We ran RPBE//rev-vdW-DF2 on CH3CHC(O)CHCCHC adsorbed on Ru(0001) (remark: the same calculation in rev-vdW-DF2 missed its lab check) and found that its E_form (ref. CH4(g), H2O(g), H2(g)) is 8.84 eV.
We ran r²SCAN+rVV10//rev-vdW-DF2 on SiHF adsorbed on Ru/Si-terminated CsCl-type RuSi(110) (remark: the same calculation in rev-vdW-DF2 missed its lab check) and found that its E_form (ref. HF(g), SiH4(g), H2(g)) is -2.12 eV.